DFT results

With DFT-r2SCAN, we obtain for V$_{2}$MoO$_{6}$(100) surface in P4$_{2}$/mnm (9.3 Å thick film) (remark: doubtful: differences from other cells or methods may come from unequal k-meshes, smearings or other settings) a highest spin magnetic moment among all atomic sites of 1.214 μ_B.
Calculations on BaCO$_{3}$ in Ama2 with DFT-PBEsol yield a length of lattice vector a of 9.266 Å, a b-axis lattice constant of 7.076 Å and a c-axis length of 4.868 Å.